{"formula": "YWO₄", "sg": "Cmmm, no. 65", "xc": "r2SCAN+U, with HSE06's ε∞", "static dielectric constant": 45.1}
{"formula": "In5P3S3", "sg": "Pmm2", "xc": "HSE06", "static dielectric constant": 11.0}
{"formula": "Ruddlesden–Popper Ba₃Zr₂O₇", "xc": "B3LYP", "static dielectric constant": 41.6}
{"formula": "langasite-type Sr₃Al₃TaSi₂O₁₄", "xc": "r2SCANh", "static dielectric constant": 10.7}
{"formula": "BiO2", "sg": "C2/c", "xc": "r2SCANh", "static dielectric constant": 24.6}
{"formula": "Cd₄TeSe₃", "sg": "Pmm2, no. 25", "xc": "B3LYP", "static dielectric constant": 10.9}
{"formula": "ZnZrNb2O8", "sg": "C2/c", "xc": "HSE06", "static dielectric constant": 26.2}
{"formula": "SrB4O7", "sg": "Pmn21", "xc": "r2SCAN0", "static dielectric constant": 8.7}
{"formula": "wurtz-stannite Cu₂ZnSiS₄", "xc": "r2SCANh", "static dielectric constant": 8.3}
{"formula": "Fe₃(P₂O₇)₂", "sg": "P2₁/c, no. 14", "xc": "r2SCAN+U, with PBEsol+U's ε∞", "static dielectric constant": 9.3}
{"formula": "titanite-type CaAlSiO₄F", "xc": "r2SCANh", "static dielectric constant": 8.8}
{"formula": "SrCdB₂O₅", "sg": "C2/c, no. 15", "xc": "r2SCANh", "static dielectric constant": 8.7}
{"formula": "Fe₉Ga₂O₁₂", "sg": "P1̄, no. 2", "xc": "r2SCAN+U, with HSE06's ε∞", "static dielectric constant": 15.4}
{"formula": "Mg₂Ge₃O₈", "sg": "C2/m, no. 12", "xc": "r2SCAN", "static dielectric constant": 9.3}
{"formula": "GaAl₃O₆", "sg": "P1̄, no. 2", "xc": "HSE06", "static dielectric constant": 8.9}
{"formula": "Ni₂V₄O₉", "sg": "Cc, no. 9", "xc": "HSE06", "static dielectric constant": 19.1}